Calculated properties

We ran r²SCAN on intermetallic PrNi2Pt3 (space group P6/mmm) (remark: 4f moments left out) and found that its magnetic moment is 0.00 μB/atom. When the magnesium cadmium indium telluride Mg4Cd2In2Te (space group P-3m1) is calculated with r²SCAN, the magnetic moment is 0.00 μB/atom. When the lutetium indium fluoride LuIn2F9 (space group C2/c) is calculated with r²SCAN, the magnetic moment is 0.00 μB/atom. We ran r²SCAN+rVV10 on SnHPO3 (space group Cc) and found that its magnetic moment is 0.00 μB/atom. We ran HSE06+D3 on CuGe2P3 (space group Cc) and found that its magnetic moment is 0.00 μB/atom. When the barium platinum arsenide BaPtAs (space group P-6m2) is calculated with GGA-PBEsol, the magnetic moment is 0.00 μB/atom. We ran r²SCAN on Cu3NiS8 (space group R-3) and found that its magnetic moment is 0.10 μB/atom. When NaHSe (space group Pmn21) is calculated with GGA-PBEsol, the magnetic moment is 0.00 μB/atom. We ran r²SCAN on KTaB4 (space group P6/mmm) and found that its magnetic moment is 0.00 μB/atom. We ran HSE on the barium nitride BaN (space group C2/m) and found that its magnetic moment is 0.17 μB/atom. We ran r²SCAN on the yttrium thorium carbide YThC2 (space group R-3m) and found that its magnetic moment is 0.23 μB/atom. When the sodium cobalt hydride Na2CoH5 (space group P4/mmm) is calculated with r²SCAN, the magnetic moment is 0.00 μB/atom. We ran r²SCAN on VTlO2F2 (space group Amm2) and found that its magnetic moment is 0.00 μB/atom. We ran HSE on Li2MgH4 (space group Fd-3m) and found that its magnetic moment is 0.00 μB/atom. We ran r²SCAN on intermetallic PaRu (space group Cmcm) and found that its magnetic moment is 0.00 μB/atom. We ran r²SCAN+D4 on AcSbTe4 (space group P4mm) and found that its magnetic moment is 0.00 μB/atom.